Computed values

[HSE06] triclinic Sb2CrS6 (P-1), Se substituting for S (next to 1 Cr and 2 Sb), 1 in 24: total magnetic moment per cell = 9.319 μ_B, largest atomic spin magnetic moment = 3.008 μ_B
[TASK] HPbOI, P substituting for O in a sheet, 16.7% P (remark: doubtful): total magnetic moment per cell = 0.500 μ_B, largest atomic spin magnetic moment = 0.144 μ_B
[LDA] monoclinic HgAgPS4 (Pc), Sb substituting for S (site 1 of 4), 1 in 16: total magnetic moment per cell = 1 μ_B, largest atomic spin magnetic moment = 0.567 μ_B
[TASK] orthorhombic ZnCdGeO4 (Cmcm), Cu substituting for Cd, 1 in 4: total magnetic moment per cell = 0.995 μ_B, largest atomic spin magnetic moment = 0.698 μ_B
[PBEsol] rhombohedral AgScNa2F6 (R3), neutral F self-interstitial, 30-atom cell: total magnetic moment per cell = 1 μ_B, largest atomic spin magnetic moment = 0.286 μ_B
[r2SCAN] rhombohedral In8As3Sb5 (R3m), neutral In vacancy (site 6 of 8), 48-atom cell (remark: doubtful): total magnetic moment per cell = 0.376 μ_B, largest atomic spin magnetic moment = 0.060 μ_B
[r²SCAN+rVV10] monoclinic Mn2GeBr6 (C2/m), Cr substituting for Mn, 1 in 8: total magnetic moment per cell = 39 μ_B, largest atomic spin magnetic moment = 4.608 μ_B
[LDA] monoclinic AlGa2P3 (Pm), neutral Ga vacancy (site 4 of 4), 24-atom cell (remark: doubtful): total magnetic moment per cell = 0.097 μ_B, largest atomic spin magnetic moment = 0.016 μ_B
[r2SCAN] tetragonal NiTa2O6 (nickel tantalate) (P4_2/mnm), Mo substituting for Ni, 1 in 4: total magnetic moment per cell = 8 μ_B, largest atomic spin magnetic moment = 1.848 μ_B
[r²SCAN+rVV10] LiNiSO4F (P-1), neutral S vacancy, 32-atom cell: total magnetic moment per cell = 0.000 μ_B, largest atomic spin magnetic moment = 1.774 μ_B
[r2SCAN] MoBiF6 (R-3), neutral Bi-on-Mo antisite, 32-atom cell: total magnetic moment per cell = 9 μ_B, largest atomic spin magnetic moment = 1.974 μ_B
[mTASK] trigonal AlGaPAs (P3m1), Si substituting for P, 1 in 9 (remark: doubtful): total magnetic moment per cell = 0.253 μ_B, largest atomic spin magnetic moment = 0.031 μ_B